Simulation summary

Within optB88-vdW, WSi2C3(100) surface (Imm2) (film 4.6 angstroms in thickness) (remark: doubtful: it includes the strain energy of another functional's geometry) is found to have a surface energy σ of 2.1 J/m2.

Within PBEsol, Al6Cr5 (Immm) (remark: not the ground state) is found to have a DOS near EF (about ±0.4 eV) of 0.698 states/eV per atom, a spin polarization P close to the Fermi level of 18.39 % and a largest local magnetic moment (spin contribution) of 2.701 Bohr magnetons.